Computed values

WMoO₆ (space group Cmm2, #35), ε_[010] = +1.5%, uniaxial by DFT (PBE) (remark: doubtful) → ⟨d_NN⟩ 1.786 Å, longest Mo bond length in the first coordination shell 1.788 Å
TiW₃ (space group P2/m, #10), [001] axis strained by +1.5%, remaining dimensions unchanged by DFT-LDA → ⟨d_NN⟩ 2.700 Å, distance from titanium to the closest atom in its first coordination shell 2.711 Å, longest Ti bond length in the first coordination shell 2.729 Å
YAlSe₃ (space group R32, #155), -3% (0001) biaxial strain, out-of-plane dimension fixed by DFT (PBEsol) → ⟨d_NN⟩ 2.570 Å, distance from aluminum to the closest atom in its first coordination shell 2.521 Å, longest Al bond length in the first coordination shell 2.568 Å
Mo₆SbS₈ (space group R3̄, #148), +4.5% (0001) biaxial strain, out-of-plane dimension fixed by r2SCAN meta-GGA → ⟨d_NN⟩ 2.448 Å, distance from sulfur to the closest atom in its first coordination shell 2.415 Å, longest S bond length in the first coordination shell 2.659 Å
Si3C2 (space group R3m), -4.5% biaxial strain in the (0001) plane, other dimensions held by rev-vdW-DF2 → ⟨d_NN⟩ 1.881 Å, distance from carbon to the closest atom in its first coordination shell 1.587 Å, longest C bond length in the first coordination shell 1.864 Å
Ti5HfCN5 (space group Cm), +1% uniaxial strain along [100], other dimensions held by DFT (PBE) → ⟨d_NN⟩ 2.120 Å, distance from hafnium to the closest atom in its first coordination shell 2.197 Å, longest Hf bond length in the first coordination shell 2.229 Å
Sr₂TiMnO₆ (space group P4/mmm, #123), +1.6% (001) biaxial strain, out-of-plane dimension fixed by DFT (PBEsol) (remark: not the ground state) → ⟨d_NN⟩ 2.082 Å, distance from oxygen to the closest atom in its first coordination shell 1.871 Å, longest O bond length in the first coordination shell 1.959 Å
GeSi5 (space group C2/m), on the lattice of SnSi5 by DFT (PBEsol) → ⟨d_NN⟩ 2.419 Å, mean Ge-site bond distance (CN = 4) 2.460 Å
Sr2TiZrO6 (space group P4/mmm), on the lattice of Sr2HfZrO6 by DFT (PBE) → ⟨d_NN⟩ 2.200 Å, mean Ti-site bond distance (CN = 6) 2.043 Å
MgCdGa₂Al₂O₈ (space group Imm2, #44), [100] axis strained by +2%, remaining dimensions unchanged by r2SCAN meta-GGA → ⟨d_NN⟩ 1.962 Å, distance from oxygen to the closest atom in its first coordination shell 1.907 Å, longest O bond length in the first coordination shell 2.111 Å
Fe₂Co₃Ni₃ (space group P4̄m2, #115), +1% (001) biaxial strain, out-of-plane dimension fixed by DFT-LDA → ⟨d_NN⟩ 2.432 Å, distance from cobalt to the closest atom in its first coordination shell 2.431 Å, longest Co bond length in the first coordination shell 2.473 Å
PtNi₃Al₄ (space group R3, #146), at the lattice parameters of PtNi₃Si₄ by DFT (PBEsol) → ⟨d_NN⟩ 2.384 Å, mean Al-site bond distance (CN = 13) 2.630 Å
Pt4C (space group Pm-3m), on the lattice of Ir4C by DFT (PBE) → ⟨d_NN⟩ 2.202 Å, mean distance between the Pt site and its first-shell neighbors 2.595 Å
molybdenum disulfide, sheet, uniaxial strain of +3% parallel to the shortest primitive vector, no Poisson relaxation by DFT (PBEsol) → ⟨d_NN⟩ 2.388 Å, vertical height h between the lowest and highest atoms 3.087 Å, distance from molybdenum to the closest atom in its first coordination shell 2.388 Å, longest Mo bond length in the first coordination shell 2.409 Å
HfZr₂TiO₈ (space group P4̄2m, #111), [001] axis strained by +1.5%, remaining dimensions unchanged by DFT (PBEsol) → ⟨d_NN⟩ 2.000 Å, distance from zirconium to the closest atom in its first coordination shell 2.095 Å, longest Zr bond length in the first coordination shell 2.342 Å
Na₂HCl (space group R3̄m, #166), +3% (0001) biaxial strain, out-of-plane dimension fixed by DFT (PBEsol) → ⟨d_NN⟩ 2.647 Å, distance from hydrogen to the closest atom in its first coordination shell 2.602 Å, longest H bond length in the first coordination shell 2.602 Å